(110)-oriented Ti2MoAl surface in P4/mmm, 6.8 Å thick by HSE06 => work function 4.62 eV
Ti4MoC4N in R-3m by r²SCAN+D3(BJ)+SOC => density of states within about 0.4 eV of the Fermi level 0.317 states/eV per atom
K3TeH in Pm-3m, S substitutional on Te (S_Te), sublattice concentration 1/8 by r²SCAN+D4 => substitution energy 0.33 eV
CuSiO3 in Pmma by optPBE-vdW (remark: not the ground state) => largest spin moment on one atom 0.642 μB